Simulation summary

compound & space group & method & density of states within about 0.4 eV of the Fermi energy [states/eV per atom] \\
\hline
VRu$_2$Ga & P4$_2$/mmc & optB88-vdW & 0.498 \\
La8SiSb5 & I-4 & r²SCAN & 0.876 \\